DFT (r2SCAN) gives LaIr2SiAs in P4/nmm a V/N of 18 Å³/atom.